Cr2TiHf2N5 (R-3m), neutral Ti vacancy, 40-atom cell by DFT (PBEsol) → density of states within about 0.4 eV of the Fermi level 0.391 states/eV per atom, spin polarisation near the Fermi level 21.39 %, largest spin moment on one atom 2.192 μB